Computed values

- Hf4AuGeC2 [P-6m2]: PET-OMat-S (machine-learned potential) lowest optical phonon frequency at Γ (imaginary shown as negative) 48.79 cm^-1
- HgZnSSe [R3m], +3% biaxial strain in the (0001) plane, other dimensions held: DFT (LDA) lowest optical phonon frequency at Γ (imaginary shown as negative) 39.10 cm^-1
- LuScTe2 [P-3m1]: PET-OMat-S (machine-learned potential) lowest optical phonon frequency at Γ (imaginary shown as negative) 31.00 cm^-1
- Ag3Ga2 [C2/m]: MACE-MPA-0 (machine-learned potential) lowest optical phonon frequency at Γ (imaginary shown as negative) -50.76 cm^-1
- SnZnSe2 [P3m1]: rev-vdW-DF2 lowest optical phonon frequency at Γ (imaginary shown as negative) 20.19 cm^-1
- C38H22 [P2_1/c], at 1 GPa: PET-MAD-S 1.6+D3(BJ) (machine-learned potential) lowest optical phonon frequency at Γ (imaginary shown as negative) 36.06 cm^-1
- Zn3WN4 [I-42m]: DFT (PBEsol) lowest optical phonon frequency at Γ (imaginary shown as negative) 139.2 cm^-1
- Pt5Ag3 [R-3m]: MACE-MPA-0 (machine-learned potential) lowest optical phonon frequency at Γ (imaginary shown as negative) 69.19 cm^-1
- IrCo2 [Fd-3m]: DFT (PBEsol) lowest optical phonon frequency at Γ (imaginary shown as negative) 106.5 cm^-1
- MgNbCu2 [Fm-3m]: hybrid DFT (HSE06) lowest optical phonon frequency at Γ (imaginary shown as negative) 136.0 cm^-1
- PdAgSn6 [R-3]: MACE-MPA-0 (machine-learned potential) lowest optical phonon frequency at Γ (imaginary shown as negative) 21.73 cm^-1
- C4H10Br2CuN10 [P-1], at 2 GPa: r2SCAN+D3(BJ) lowest optical phonon frequency at Γ (imaginary shown as negative) 66.04 cm^-1
- Ga6NAs5 [P3m1]: PET-OMat-S (machine-learned potential) lowest optical phonon frequency at Γ (imaginary shown as negative) 36.48 cm^-1
- RaCrS2 [P4/nmm]: DFT (LDA) lowest optical phonon frequency at Γ (imaginary shown as negative) 43.52 cm^-1
- FeAl4 [I4/m]: DFT (r2SCAN) lowest optical phonon frequency at Γ (imaginary shown as negative) 172.8 cm^-1
- TiNi2Ga [P4/mmm]: PET-OMat-S (machine-learned potential) lowest optical phonon frequency at Γ (imaginary shown as negative) 133.6 cm^-1
- Cd4Cu3 [I4/mmm]: PET-MAD-S 1.6 (machine-learned potential) lowest optical phonon frequency at Γ (imaginary shown as negative) 37.81 cm^-1
- Ca2Ta2O7 [P2_1]: DFT (PBEsol) lowest optical phonon frequency at Γ (imaginary shown as negative) 48.57 cm^-1, orientationally averaged electronic relative permittivity ε_r,∞ 4.558, mean long-wavelength refractive index 2.135
- VRu5ZrN7 [R3m]: MACE-MPA-0 (machine-learned potential) lowest optical phonon frequency at Γ (imaginary shown as negative) -90.44 cm^-1
- Fe5Co2Pd [I-4m2]: MACE-MPA-0 (machine-learned potential) lowest optical phonon frequency at Γ (imaginary shown as negative) 130.2 cm^-1
- CaYLi2Ga2 [P-3m1]: DFT (PBEsol) lowest optical phonon frequency at Γ (imaginary shown as negative) 99.24 cm^-1
- InGaAl2N4 [P3m1]: DFT (PBEsol) lowest optical phonon frequency at Γ (imaginary shown as negative) 85.66 cm^-1
- Sc2Co3Al [P6_3/mmc]: hybrid DFT (HSE06) lowest optical phonon frequency at Γ (imaginary shown as negative) 109.7 cm^-1
- InGaAl8As4Bi6 [Pm]: PET-MAD-S 1.6 (machine-learned potential) lowest optical phonon frequency at Γ (imaginary shown as negative) 23.24 cm^-1
- LiNiGa6 [P4/mmm]: hybrid DFT (HSE06) lowest optical phonon frequency at Γ (imaginary shown as negative) 66.22 cm^-1
- TiRuIr2Si5 [P3m1]: PET-OMat-S (machine-learned potential) lowest optical phonon frequency at Γ (imaginary shown as negative) -64.20 cm^-1
- Zr3Pb3C4Ge2 [Pmm2]: PET-OMAD-S (machine-learned potential) lowest optical phonon frequency at Γ (imaginary shown as negative) -63.70 cm^-1
- SrCa3Ge6 [Pm]: PET-OMat-S (machine-learned potential) lowest optical phonon frequency at Γ (imaginary shown as negative) 26.24 cm^-1
- GaInS2 [R-3m]: PET-MAD-S 1.6 (machine-learned potential) lowest optical phonon frequency at Γ (imaginary shown as negative) -32.73 cm^-1
- AlBN2 [R3m], on the lattice of GaBN2: DFT (PBEsol) lowest optical phonon frequency at Γ (imaginary shown as negative) 301.5 cm^-1
- SnPbAs2 [R3m]: DFT (LDA) lowest optical phonon frequency at Γ (imaginary shown as negative) 48.76 cm^-1
- Be4MgTe5 [I-4m2]: DFT (PBEsol) lowest optical phonon frequency at Γ (imaginary shown as negative) 43.65 cm^-1, absorption edge at α = 10 μm⁻¹ 3.360 eV, R at 589 nm 25.65 %, refractive index at 589 nm 3.053, 589 nm extinction coefficient 0.002, refractive index at 193 nm 1.210